First-principles data

Calculations on ZnTl2I4 in P21 with r²SCAN yield a n_b of 2.200, an index of refraction (polarization at polar angle 81° from z, azimuth 0° from x) of 2.224 and an index of refraction (polarization at polar angle 9° from z, azimuth 180° from x) of 2.255.

Calculations on rhombohedral tungsten disulfide with r²SCAN yield a fixed-lattice dE_VBM/dT at room temperature of -0.01 meV/K, a fixed-lattice zero-point renormalisation of the valence band edge of 0.00 meV and a VB edge energy shift ΔE_v at room temperature excluding lattice expansion of -1 meV.